{"compound": "Sc₅AgSe₄S₄", "space_group": "Imm2", "method": "SCAN0", "remark": "doubtful: it includes the strain energy of another functional's geometry", "mixing energy relative to Sc₅AgS₈ and Sc₅AgSe₈ in the F4̄3m structure [meV per atom]": 4.974}